{"compound": "diamond cubic Si", "space_group": "Fd-3m", "system": "complex of a substitutional Zn dopant and a substitutional Zn dopant, charge 0, spin 1, about D3d symmetry, nucleus: Si with 4 Si at 2.35 to 2.36 Å, 5.87 Å from the atom with the most spin, mean of 12 alike", "method": "DD-PBE0 on HSE06 geometries", "remark": "the ground state is unsure; probably depends on the cell's size; the isotropic part lacks core polarization", "isotropic hyperfine interaction with the ²⁹Si nucleus [MHz]": -0.19, "²⁹Si dipolar hyperfine coupling T (A∥ = a_iso + 2T) [MHz]": -0.55}
{"compound": "β-Si3N4", "space_group": "P63/m", "system": "complex of C at the N position and P at the Si position, charge -1, spin 1/2, on the N site with 3 Si at a mean 1.74 Å, about Cs symmetry, nucleus: Si with 4 N at 1.68 to 1.74 Å, 3.0 Å from the atom with the most spin, mean of 2 alike", "method": "r²SCAN on HSE06 geometries", "remark": "this charge is never the stable one; the isotropic part lacks core polarization", "isotropic hyperfine interaction with the ²⁹Si nucleus [MHz]": -93.4, "²⁹Si dipolar hyperfine coupling T (A∥ = a_iso + 2T) [MHz]": -6.59}
{"compound": "4H-SiC", "system": "complex of N at the C position and the N interstitial, 4H polytype, charge +1, spin 1/2, on the quasi-cubic site of C, about Cs symmetry, nucleus: Si with 2 N at 1.67 to 1.85 Å and 2 C at 1.86 Å, 2.45 Å from the atom with the most spin", "method": "DD-PBE0 on HSE06 geometries", "remark": "the isotropic part lacks core polarization", "isotropic hyperfine interaction with the ²⁹Si nucleus [MHz]": -103, "²⁹Si dipolar hyperfine coupling T (A∥ = a_iso + 2T) [MHz]": -3.45}
{"compound": "alpha-quartz SiO2", "space_group": "P3221", "system": "Al on Si's site next to Al on Si's site, charge -1, spin 1/2, about C1 symmetry, nucleus: Si with 4 O at 1.58 to 1.63 Å, 3.59 Å from the atom with the most spin", "method": "r²SCAN on HSE06 geometries", "remark": "the isotropic part lacks core polarization", "isotropic hyperfine interaction with the ²⁹Si nucleus [MHz]": 3.26, "²⁹Si dipolar hyperfine coupling T (A∥ = a_iso + 2T) [MHz]": -0.43}
{"compound": "sinoite (Si2N2O)", "system": "complex of B at the Si position and the H interstitial, charge +1, spin 1/2, about C1 symmetry, nucleus: Si with 1 O at 1.61 Å and 3 N at 1.70 to 1.82 Å, 1.82 Å from the atom with the most spin", "method": "HSE06 hybrid DFT", "remark": "the isotropic part lacks core polarization", "isotropic hyperfine interaction with the ²⁹Si nucleus [MHz]": 25.8, "²⁹Si dipolar hyperfine coupling T (A∥ = a_iso + 2T) [MHz]": 0.39}
{"compound": "monoclinic HfO2", "system": "complex of C at the O position and Si at the Hf position, charge +3, spin 1/2, on the O site with 3 Hf at a mean 2.08 Å, about C1 symmetry, nucleus: Si with 4 O at 1.71 to 1.83 Å and 1 C at 1.84 Å, part of the defect, 1.84 Å from the atom with the most spin", "method": "PBEsol on HSE06 geometries", "remark": "the isotropic part lacks core polarization", "isotropic hyperfine interaction with the ²⁹Si nucleus [MHz]": -62.0, "²⁹Si dipolar hyperfine coupling T (A∥ = a_iso + 2T) [MHz]": -5.30}